First-principles data

| crystal | space group | case | method | result |
|---|---|---|---|---|
| MoO3-II | P21/m | +0.75% uniaxial strain along [001] | rVV10 | minimum optical phonon frequency ω_min at the Γ point (imaginary modes negative) 90.66 cm^-1 |
| BaLaPt2Bi2 | P-3m1 | on the lattice of BaLaNi2Bi2 | PBEsol | density of states within about 0.2 eV of the Fermi energy 0.417 states/eV per atom |
| tetragonal ScCoSi | #129 | - | r2SCAN | E_f -0.77 eV/atom |
| trigonal ordered Ba0.5Sr0.5CuAs | #164 | - | HSE06 | average volume per atom 23.9 Å^3/atom |